LDA run on hexagonal molybdenum monophosphide, ε_[0001] = -1.6%, uniaxial finished: density of states within about 0.2 eV of the Fermi energy = 0.397 states/eV per atom, mean carrier speed at the Fermi energy = 6.163 10⁵ m/s, E_strain = 4.908 meV atom⁻¹, stress along the uniaxial loading direction (positive for tension) = -6.897 GPa
PW91 run on tetragonal VWO₅ [I4mm] finished: density of states within about 0.2 eV of the Fermi energy = 0.315 states/eV per atom
r²SCAN run on A15 Nb₃Si [Pm3̄n] finished: density of states within about 0.2 eV of the Fermi energy = 1.263 states/eV per atom
PBEsol run on B1 titanium(II) oxide finished: density of states within about 0.2 eV of the Fermi energy = 0.634 states/eV per atom
LDA run on cubic TaCo₂ [Fd3̄m], under biaxial strain of -1% in the (111) plane finished: density of states within about 0.2 eV of the Fermi energy = 1.456 states/eV per atom, spin polarisation in the vicinity of the Fermi level = -8.84 %, maximum spin magnetic moment on a single atom = 0.201 μ_B
PBEsol run on orthorhombic HfZrSi₂ [Cmmm] finished: density of states within about 0.2 eV of the Fermi energy = 0.477 states/eV per atom, mean carrier speed at the Fermi energy = 4.361 10⁵ m/s
PBE run on rhombohedral RhCu₅Al₂ [R3̄m] finished: density of states within about 0.2 eV of the Fermi energy = 0.313 states/eV per atom
PBE run on orthorhombic Ti₄VCN₄ [Immm], -1.5% biaxial (001) strain at constant perpendicular cell length finished: density of states within about 0.2 eV of the Fermi energy = 0.444 states/eV per atom
SCAN run on LiMoSO [R3m] finished: density of states within about 0.2 eV of the Fermi energy = 0.348 states/eV per atom, mean carrier speed at the Fermi energy = 4.974 10⁵ m/s
r²SCAN run on chromium ditelluride (CrTe₂), 2D sheet (remark: not the ground state) finished: density of states within about 0.2 eV of the Fermi energy = 0.393 states/eV per atom, spin polarisation in the vicinity of the Fermi level = 50.22 %, maximum spin magnetic moment on a single atom = 2.986 μ_B
PBE run on InSbTe3 [Amm2] (remark: doubtful) finished: density of states within about 0.2 eV of the Fermi energy = 0.258 states/eV per atom
PBEsol run on PdNiSi2 [P4mm] finished: density of states within about 0.2 eV of the Fermi energy = 0.284 states/eV per atom, mean carrier speed at the Fermi energy = 6.377 10⁵ m/s
PBEsol run on bcc elemental iron, under biaxial strain of +1% in the (001) plane finished: density of states within about 0.2 eV of the Fermi energy = 0.924 states/eV per atom, mean carrier speed at the Fermi energy = 4.050 10⁵ m/s, spin polarisation in the vicinity of the Fermi level = 47.68 %, maximum spin magnetic moment on a single atom = 2.192 μ_B [observed: unstrained Fe (α, Im-3m): ordered moment = 2.175 μB (for Fe, 300 K, spin moment)]
LDA run on trigonal TaNb₂N₃ [P3̄m1] finished: density of states within about 0.2 eV of the Fermi energy = 0.453 states/eV per atom
PBEsol run on hexagonal TaNbC₂ [P6̄m2], at a pressure of 5 GPa finished: density of states within about 0.2 eV of the Fermi energy = 0.433 states/eV per atom, mean carrier speed at the Fermi energy = 6.112 10⁵ m/s
MS2 run on face-centered cubic iridium, at a pressure of 5 GPa finished: density of states within about 0.2 eV of the Fermi energy = 0.846 states/eV per atom, mean carrier speed at the Fermi energy = 8.314 10⁵ m/s
LDA (VWN) run on rhombohedral ScAlAs₂ [R3̄m] finished: density of states within about 0.2 eV of the Fermi energy = 0.204 states/eV per atom, mean carrier speed at the Fermi energy = 4.790 10⁵ m/s
LDA+SOC run on trigonal hafnium(IV) telluride (HfTe₂) [P3̄m1], uniaxially strained by -4.5% along [11̄00], zero transverse strain finished: density of states within about 0.2 eV of the Fermi energy = 0.355 states/eV per atom, mean carrier speed at the Fermi energy = 5.330 10⁵ m/s
PBE run on tetragonal ZrTiN₂ [P4/mmm], under biaxial strain of +2.25% in the (100) plane finished: density of states within about 0.2 eV of the Fermi energy = 0.450 states/eV per atom, mean carrier speed at the Fermi energy = 6.808 10⁵ m/s, E_strain = 16.89 meV atom⁻¹, mean in-plane stress σ_∥ (positive = tensile) = 10.73 GPa
LAK run on cubic CoPt [Pm3̄m] finished: density of states within about 0.2 eV of the Fermi energy = 0.742 states/eV per atom, mean carrier speed at the Fermi energy = 4.405 10⁵ m/s, spin polarisation in the vicinity of the Fermi level = -69.31 %, maximum spin magnetic moment on a single atom = 2.312 μ_B, relative energy E_rel (reference: P4/mmm structure) = 82.90 meV atom⁻¹ [observed: CoPt (CuAuI type, P4/mmm): ordered moment = 1.6 μB (for Co, ordered)]
PBE run on cubic Li₃Pb [Fm3̄m], in the unit cell of Li₃Ga finished: density of states within about 0.2 eV of the Fermi energy = 0.286 states/eV per atom, mean carrier speed at the Fermi energy = 8.999 10⁵ m/s, G_H = 23.51 GPa, E_VRH = 60.22 GPa, elastic stiffness coefficient c11 = 58.89 GPa, elastic stiffness coefficient c12 = 39.24 GPa
LDA run on orthorhombic BaSrCuO₃ [Imm2] finished: density of states within about 0.2 eV of the Fermi energy = 0.115 states/eV per atom
WC run on tetragonal TiHfCN [P4/mmm], +2.25% biaxial (001) strain at constant perpendicular cell length finished: density of states within about 0.2 eV of the Fermi energy = 0.299 states/eV per atom, mean carrier speed at the Fermi energy = 6.615 10⁵ m/s, E_strain = 22.58 meV atom⁻¹, mean in-plane stress σ_∥ (positive = tensile) = 14.38 GPa
SCAN run on cubic bismuth monotelluride (BiTe) [Fm3̄m] finished: density of states within about 0.2 eV of the Fermi energy = 0.701 states/eV per atom, mean carrier speed at the Fermi energy = 13.53 10⁵ m/s